Calculated properties

Formula; Space group; System; Functional; Remark; Result
CH₂N* → HCN* + H* on the N-terminated ε-TaN(101̄1) surface; -; -; harmonic transition-state theory on rev-vdW-DF2; this method missed its lab check on barriers; "log10 k_fwd (s⁻¹) at 200 °C 7.9; log10 k_fwd (s⁻¹) at 300 °C 8.9; log10 k_fwd (s⁻¹) at 400 °C 9.6; log10(k_rev/s⁻¹) at 300 °C, per site at unit coverages 1.8"
inverse spinel dizinc stannate; P4₁22; Alᵢ; r2SCAN; the guest may have taken a host atom's site; net atomic charge of Al from Bader analysis, defect charge state +3 2.59 e
the gas-phase reaction HfH4 → HfH3 + H; -; -; CCSD(T)//PBE0-D3(BJ); not checked against measurements; bond dissociation energy at 298 K (as an enthalpy) 333.7 kJ mol⁻¹
Mn at the Cu(111)/C-terminated 3C-SiC(1̄1̄1̄) coincidence interface; -; one impurity atom per 0.72 nm², near-coincidence match of 13:9 surface cells, in-plane rotation 13.9°, misfit accommodated by straining SiC -1.4% and -1.4%; RPBE; "not checked against measurements; an idealized interface, with no sites tried inside the SiC"; min E_seg vs. substitutional solute in bulk Cu (E_seg < 0: segregation favored) -0.61 eV